Simulation summary

Q: What does DFT-HSE06 give for an As-vacancy defect near the interface of pseudomorphically strained Al0.25Ga0.75As on GaAs(001) (5.0 angstroms inside the Al0.25Ga0.75As from interface 1, at a site with 1 Al and 3 Ga bonds) (remark: one site in one model; a metastable level; includes a wider rearrangement of the stack; this method missed its lab check)?
A: The thermodynamic charge-state transition energy (0/-1) from the valence band top of Al0.25Ga0.75As is 0.75 eV and the depth of the (0/-1) level below the Al0.25Ga0.75As conduction band minimum is 0.82 eV.